| formula | system | functional | remark | initial-state part of the C 1s shift (relative to C bonded to 3 H and Si in gaseous SiMe3(OMe), after adding the adsorbate-free surface's work function) [eV] |
|---|---|---|---|---|
| bare Ru(0001) slab | C atom (bonded to 3 H and Si; one of 3 alike) of intact adsorbed SiMe3(OMe), surface concentration Γ = 0.99 nm⁻² | r2SCAN ΔSCF on r2SCAN+rVV10 geometries | not checked against measurements | 1.69 |